With r2SCAN+rVV10, we obtain for a short-circuited IrAl(001)/Ga0.67Sc0.33N(0001)/IrAl(001) capacitor with a wurtzite film and Al-terminated electrodes (8 cation planes thick, ordered alloy with zigzag chains of the rarer cation, CsCl-type IrAl strained to fit the film, abrupt single-domain model, planes numbered from the interface P points away from) (remark: not checked against measurements) an out-of-plane polar offset Δz(cation–anion) at cation plane 7 of 0.61 Å and an out-of-plane polar offset Δz(cation–anion) at cation plane 8 of 0.65 Å. Calculations on interstitial W in zincblende gallium arsenide (F-43m) (charge +1, spin 1/2, about C3v symmetry, nucleus: Ga with 4 As at 2.37 to 2.48 Å and 1 W at 2.74 Å, 2.74 Å from the atom with the most spin) with PBEsol on HSE06 geometries yield an integrated spin magnetization in the atom's Voronoi volume of 0.027 electrons. With r2SCAN, we obtain for 90° Shockley partial dislocation with an La interstitial in Si (silicon) (Fd-3m) (Burgers vector 1/6⟨112⟩, line along ⟨110⟩, glide plane (111), core structure: glide set, with the single-period reconstruction, one defect per 15.4 Å of line) a nearest-neighbor distance of La in bulk, q = +1 of 2.91 Å and a q_Löwdin(La), bulk, defect charge +1 of 0.60 e. With RPBE ΔSCF on r2SCAN+rVV10 geometries, we obtain for a surface Ru atom (bonded to H and 9 Ru, and to C of the adsorbate; level with the adsorbate-free surface's top heavy atom) beside intact adsorbed W(NtBu)2(NMe2)2 on adsorbate-free Ru(0001) (adsorbed at a surface density of 0.63 × 10¹⁴ per cm²) (remark: its lab check passed, but had no case like this; partly dissociated, with a bond stretched by over 18%; at best metastable, as a reacted form is lower) a Ru 3d5/2 core-level binding energy relative to EF (calibrated against one experimental peak) of 279.72 eV and an EB(Ru 3d5/2) − EB(substrate Ru 3d5/2) of -0.28 eV.